Q: What does r²SCAN+rVV10 shifted to the HSE06 gap give for K₂AgI₃ in Pnma?
A: The refractive index along the a axis at 589 nm is 1.96, the nb(589 nm) is 1.97 and the real part of the refractive index for E ∥ c at 589 nm is 1.95.

Q: What does r²SCAN+rVV10 give for C₁₄H₁₃CuN₂O₆P in P1̄?
A: The nearest-neighbour bond length d(Cu–O) is 1.94 Å.

Q: What does r²SCAN give for marcasite-type OsP2 in Pnnm?
A: The hole eff. mass (b direction) is 0.66 m0, the mh* along a is 1.1 m0 and the hole mass parallel to the c-axis is 1.1 m0.

Q: What does r²SCAN+U give for ZnNiSi₂O₆ in C2/c?
A: The elastic constant C46 is 6.0 GPa.